chlorine-doped α-Ga₂O₃ (R-3c), 2.08% O-site substitution, 1.3×10²¹ cm⁻³, periodic array of neutral dopants, at the undoped r2SCAN lattice | r2SCAN meta-GGA (remark: the same calculation in HSE06 missed its lab check) | Δm*_opt/m*_opt due to SOC (rigid-band undoped host, same electron count): 0.0 %
cubic SrTiO₃ (Pm-3m) with Sb at 3.7% of the Ti positions and a dopant density of 6.2 × 10²⁰ /cm³, periodic array of neutral dopants, at the undoped r2SCAN lattice | r2SCAN meta-GGA (remark: the same calculation in HSE06 missed its lab check; forms that distort the whole host were lower) | Δm*_opt/m*_opt due to SOC (rigid-band undoped host, same electron count): 2 %